DFT results

Q: What does r2SCAN on HSE06 geometries give for lanthanum at the hafnium position (LaHf) in ferroelectric orthorhombic HfO₂ (charge +1, spin 1, about C1 symmetry, nucleus: Hf with 7 O at 2.02 to 2.30 Å, 5.13 Å from the atom with the most spin, mean of 2 alike) (remark: a lower, rearranged state exists; the defect's images may have set the spin's place; the electron may be partly the host's own; the isotropic part lacks core polarization)?
A: The isotropic hyperfine coupling constant of ¹⁷⁷Hf is -10.6 MHz and the ¹⁷⁷Hf anisotropic hyperfine parameter b (A∥ = a + 2b) is -0.46 MHz.

Task: estimate the r2SCAN on HSE06 geometries result for the complex formed by carbon at the oxygen position and titanium at the hafnium position (CO–TiHf) in HfZrO₄ (Pc) (polar orthorhombic phase, Hf and Zr in alternate (001) planes, charge +1, spin 1/2, on the O site with 2 Hf and 1 Zr at a mean 2.11 Å, about C1 symmetry, nucleus: Hf with 6 O at 2.10 to 2.29 Å and 1 C at 2.29 Å, 2.29 Å from the atom with the most spin) (remark: hardly checked against measurements for such a metal; this charge is never the stable one; the isotropic part lacks core polarization).
Answer: isotropic hyperfine coupling constant of ¹⁷⁷Hf 52.3 MHz and ¹⁷⁷Hf anisotropic hyperfine parameter b (A∥ = a + 2b) 8.05 MHz